Calculations on N3 Nb2 Ta1 (P4/mmm) with PET-OMAD-S (machine-learned potential) yield a maximum zone-centre vibrational frequency of the computational cell of 717.3 cm-1.
With PET-OMat-S (machine-learned potential), we obtain for CuCN2 (Cmcm) a maximum zone-centre vibrational frequency of the computational cell of 1943 cm-1.
With LDA, we obtain for As1 Sb1 Se2 Te1 (Cm) a maximum zone-centre vibrational frequency of the computational cell of 220.4 cm-1.
Calculations on CdTe (P42/mnm) with SOGGA11 yield a maximum zone-centre vibrational frequency of the computational cell of 140.0 cm-1.
Calculations on Nb2C (P-3m1) with PET-MAD-S 1.6 (machine-learned potential) yield a maximum zone-centre vibrational frequency of the computational cell of 615.1 cm-1.
Calculations on ordered Ge₀.₂₅Si₀.₇₅ (P2/m) with PBEsol yield a maximum zone-centre vibrational frequency of the computational cell of 494.5 cm-1.
With HISS, we obtain for Hf1 O3 Pb1 (C2/m) a maximum zone-centre vibrational frequency of the computational cell of 654.1 cm-1.
Calculations on stannite Cu₂ZnGeS₄ (I4̄2m) with r2SCAN yield a maximum zone-centre vibrational frequency of the computational cell of 372.3 cm-1.
Calculations on Ag1 Ba2 Li1 P2 (C2/m) with HSE06 yield a maximum zone-centre vibrational frequency of the computational cell of 366.6 cm-1 and a BaAgP–BaLiP mixing energy (P63/mmc endmembers as reference) of -0.037 meV per atom.
With MACE-MPA-0 (machine-learned potential), we obtain for Au5 Cr1 (Cmmm) (-1.5% biaxial strain in the (001) plane) a maximum zone-centre vibrational frequency of the computational cell of 175.1 cm-1, an E(ε) − E(0) of 2.629 meV per atom and an average of the two in-plane principal stresses (tension taken as positive) of -1.645 GPa.
Calculations on ordered CsBa₀.₅Sr₀.₅F₃ (Fm3̄m) with PET-MAD-S 1.6 (machine-learned potential) yield a maximum zone-centre vibrational frequency of the computational cell of 430.3 cm-1.
With HISS, we obtain for tetragonal Cu₂HgI₄ a maximum zone-centre vibrational frequency of the computational cell of 130.0 cm-1.
Calculations on Sc3IrPt2 (C2/m) with r2SCAN yield a maximum zone-centre vibrational frequency of the computational cell of 309.1 cm-1.
Calculations on La2Au4ZnCd3 (C222) with MACE-MPA-0 (machine-learned potential) yield a maximum zone-centre vibrational frequency of the computational cell of 152.0 cm-1 and a LaAu₂Zn₂–LaAu₂Cd₂ mixing energy (I4/mmm endmembers as reference) of 8.197 meV per atom.
Calculations on LuNbSe4 (P2/c) with PBEsol yield a maximum zone-centre vibrational frequency of the computational cell of 279.4 cm-1.
With optB88-vdW, we obtain for Ba2Pb2SbSe2Br (I4/mmm) a maximum zone-centre vibrational frequency of the computational cell of 143.1 cm-1.
Calculations on Ir1 Li1 Si1 Ti1 (F4̄3m) with PBEsol yield a maximum zone-centre vibrational frequency of the computational cell of 486.8 cm-1.
With r2SCAN, we obtain for Bi1 Br1 Sr2 (R3̄m) a maximum zone-centre vibrational frequency of the computational cell of 133.0 cm-1.
With PBEsol, we obtain for Br5 Cl1 Cs2 In1 Na1 (I4mm) a maximum zone-centre vibrational frequency of the computational cell of 244.3 cm-1 and a Cs₂NaInCl₆–Cs₂NaInBr₆ mixing energy (Fm3̄m endmembers as reference) of 1.587 meV per atom.
With rVV10, we obtain for tetragonal BiOBr (P4/nmm) a maximum zone-centre vibrational frequency of the computational cell of 457.2 cm-1.
Calculations on Cs2SrMnI2Br4 (I4/mmm) with MACE-MPA-0 (machine-learned potential) yield a maximum zone-centre vibrational frequency of the computational cell of 159.2 cm-1.
Calculations on cubic Li₃Bi (Fm3̄m) with PBEsol yield a maximum zone-centre vibrational frequency of the computational cell of 371.6 cm-1.
Calculations on cubic spinel Zn₂GeO₄ with r2SCAN yield a maximum zone-centre vibrational frequency of the computational cell of 752.9 cm-1.
Calculations on L10 ZnPt (P4/mmm) with PET-OMat-S (machine-learned potential) yield a maximum zone-centre vibrational frequency of the computational cell of 206.9 cm-1.
With SevenNet-0 (machine-learned potential), we obtain for ordered Zr₀.₇₅Ti₀.₂₅S₂ (R3̄m) a maximum zone-centre vibrational frequency of the computational cell of 322.0 cm-1.
Calculations on Al4 Ga2 N3 P3 (Cm) with r2SCAN+D3(BJ) yield a maximum zone-centre vibrational frequency of the computational cell of 676.2 cm-1 and an Al₂NP–Ga₂NP mixing energy (R3m endmembers as reference) of -2.432 meV per atom.
With PBEsol, we obtain for Cd1 Mg2 Se3 (Cmc2₁) a maximum zone-centre vibrational frequency of the computational cell of 282.6 cm-1.
Calculations on ordered Mo₀.₅W₁.₅N (Pmm2) with SevenNet-0 (machine-learned potential) yield a maximum zone-centre vibrational frequency of the computational cell of 577.5 cm-1 and a Mo₂N–W₂N mixing energy (Pmmn endmembers as reference) of 13.27 meV per atom.
Calculations on Hf1 O3 Zr2 (P6̄2c) with MACE-MPA-0 (machine-learned potential) yield a maximum zone-centre vibrational frequency of the computational cell of 566.7 cm-1 and a ZrO–HfO mixing energy (P6̄2m endmembers as reference) of -24.17 meV per atom.
With HSE06, we obtain for ordered LiTlS₀.₅Se₁.₅ (C2) a maximum zone-centre vibrational frequency of the computational cell of 357.2 cm-1.
Calculations on MnZn3Te4 (P-42m) (+1.6% biaxial strain in the (110) plane, other dimensions held) with PBEsol yield a maximum zone-centre vibrational frequency of the computational cell of 202.9 cm-1, a maximum local spin moment of 4.250 Bohr magnetons, an E(ε) − E(0) of 4.864 meV per atom and an average of the two in-plane principal stresses (tension taken as positive) of 1.665 GPa.
With PBEsol, we obtain for O3 Pd1 Sr2 (Immm) a maximum zone-centre vibrational frequency of the computational cell of 737.7 cm-1.